With HSE06 on r²SCAN geometries, we obtain for an O atom (bonded to 2 In and 1 Zn at 1.90 to 2.13 Å) in amorphous InGaZnO4 (cooled at 3 K/ps) (defect-free, quenched sample 1) (remark: such values missed their lab check; a learned potential made the glass) a ¹⁷O quadrupole coupling constant (C_Q) of 6.40 MHz.